Simulation summary

According to optB88-vdW, monoclinic SrZrO3(010) (space group No. 15) (10.0 Å film) has an ionization potential of 4.42 eV.
At the MACE-MPA-0 (machine-learned potential) level, Ag_Rh in tetragonal Ru2RhAl3 (space group No. 123) (1 in 4) shows a substitution energy of 1.84 eV.
At the LDA level, orthorhombic CoPt2Ni(110) (space group No. 25) (8.6 Å film) shows a calculated band gap of 0.00 eV.
According to HSEsol, tetragonal AgCu9(101) (space group No. 123) (10.2 Å film) has a density of states within about 0.2 eV of the Fermi level of 0.241 states/eV per atom.